Within transition-state theory with Eckart tunneling on PBE0-D3(BJ)//ωB97X-D3(BJ), the gas-phase protolysis Ru(CH2CHCH2)2(cod) + N2H4 → Ru(CH2CHCH2)(NH2NH)(cod) + CH3CHCH2 (cod: 1,5-cyclooctadiene) (remark: the same calculation in ωB97M-V missed its lab check on rates; a far lower saddle may exist) is found to have a log10 rate constant (cm3 molecule-1 s-1, 100 °C, high-P limit) of -26.2, a log10 rate constant (cm3 molecule-1 s-1, 200 °C, high-P limit) of -23.8, a log10 rate constant (cm3 molecule-1 s-1, 300 °C, high-P limit) of -22.2 and a log10 rate constant (cm3 molecule-1 s-1, 400 °C, high-P limit) of -21.0.

Within r²SCAN+rVV10, a Cl atom (bonded to Mo, and to Ta of the surface; Cl-Mo 2.42 Å, Cl-surface Ta 2.40 Å) of intact adsorbed MoOCl4 on bare cubic TaN(100), distorted (coverage 0.65 per nm²) (remark: the thin slab distorts; the surface is metastable, as it has a lower form; partly dissociated, with a bond stretched by over 18%; at best metastable, as a reacted form is lower) is found to have a height above the topmost non-hydrogen atom of the adsorbate-free surface of 1.9 Å.

Within HSE06 at r²SCAN's lattice, Ca on Al's site next to interstitial H in wurtzite AlN (space group P63mc) (charge 0, Cs symmetry, local vibrational mode: the highest of 3, mainly a stretch of N-H) is found to have a mode frequency (harmonic) of 3401 1/cm.

The reaction 1/2 S2(g) → S(surface) on S-covered Rh(100) at a coverage of 0.9 S atoms/nm², starting from the clean surface (surface area of 1.15 nm² per cell) was studied in rev-vdW-DF2//r²SCAN+rVV10 (remark: r2SCAN+rVV10 missed its lab check), where its cumulative average reaction energy up to this coverage, starting from zero equals -3.68 eV.

Within r²SCAN on HSE06 geometries, Ir on the In site in bixbyite In2O3 (charge +1, spin 1/2, on the In site with 6 O at a mean 2.18 Å, about Ci symmetry, nucleus: In with 6 O at 2.13 to 2.24 Å, 3.35 Å from the atom with the most spin, mean of 2 alike) is found to have an e²Qq/h of ¹¹⁵In of 130 MHz and a net unpaired spin inside the atomic Voronoi polyhedron of -0.001 electrons.

Within r²SCAN with semicore states, an O atom (bonded to 3 In and 1 Zn at 2.00 to 2.33 Å) in amorphous In-Zn oxide (In:Zn = 5:1) (defect-free, quenched sample 6) (remark: such values missed their lab check; a learned potential made the glass) is found to have a ¹⁷O NMR quadrupolar coupling parameter C_Q of 3.79 MHz.

Within HSE06-D3(BJ) on r²SCAN+rVV10 geometries, one B atom on free-standing monolayer h-BN with a four-atom hole (one B and its three neighbours) (remark: r2SCAN+rVV10 missed the one such barrier measured; bonds of the sheet break open; only between two bound sites, not for getting free; leaving the opening costs more; changing places with one of the sheet's atoms may be far easier; partly strain, at r2SCAN+rVV10's lattice constant) is found to have an E_a for sheet penetration from the landing site of 0.25 eV.

the loss of one H atom from adsorbed CC(O)CCHO to the Ir(100) surface, leaving CC(O)CCO* and H* was studied in harmonic transition-state theory on rev-vdW-DF2 (remark: this method missed its lab check on barriers), where its lg(k_fwd/s⁻¹) at 200 °C equals 3.7, its lg(k_fwd/s⁻¹) at 300 °C equals 5.5, its lg(k_fwd/s⁻¹) at 400 °C equals 6.7 and its 300 °C reverse rate constant per site at unit coverages, log10(k/s⁻¹) equals 4.4.

A Zn atom (bonded to 4 O; 3.84 Å from the defect) at an O vacancy holding one H (charge +1; as H on metal; the missing O was bonded to 1 In and 2 Ga; nearest metals Ga at 1.6 Å, Ga at 2.8 Å, In at 2.8 Å, In at 2.9 Å and Zn at 3.2 Å) in amorphous mixed oxide of indium, gallium and zinc in the atomic proportions 1:2:1 was studied in HSE06 on r²SCAN geometries (remark: such values missed their lab check; a learned potential made the glass; the sign means little, as η is near 1), where its ⁶⁷Zn quadrupolar coupling constant C_Q equals -15.1 MHz.

a bilayer of PtSSe (S-Pt-Se from the bottom) on ZrS2 in AbC AbC stacking (sites lettered from the bottom, anions in capitals, strained to a common lattice) was studied in rev-vdW-DF2 (remark: not checked against measurements; sensitive to the choice of valence shells), where its interlayer separation measured between the facing planes of atoms equals 2.760 Å.

The F–Al complex (F_{O}–Al_{Ge}) in quartz-type GeO2 (charge +1, spin 1/2, about C1 symmetry, nucleus: F with 1 Al at 1.77 Å and 1 Ge at 1.88 Å, part of the defect, 2.87 Å from the atom with the most spin) was studied in r²SCAN on HSE06 geometries (remark: HSE06, which gave the structure, may spread the hole too far), where its net unpaired spin inside the atomic Voronoi polyhedron equals -0.001 electrons.

Within HSE06, the Li–As complex (Li_{Ga}–As_{N}) in GaN (charge +1, spin 1/2, about C1 symmetry, nucleus: N with 3 Ga at 1.89 to 1.91 Å and 1 Li at 1.93 Å, 2.84 Å from the atom with the most spin) (remark: a lower, rearranged state exists) is found to have a net p-electron spin within the atom's projector augmented-wave sphere of 0.067 electrons.